Q: What does r2SCAN+rVV10 give for ReSb5O12(SO4)4 (R3)?
A: The formation energy per atom is -1.39 eV/atom.

Q: What does HSEsol give for MgTa2N4 (P4122, tetragonal)?
A: The formation energy per atom is -1.15 eV/atom.